DFT results

According to r2SCAN meta-GGA, Ca8N4S (F-43m) has a distance to the next valence band of 1.23 eV.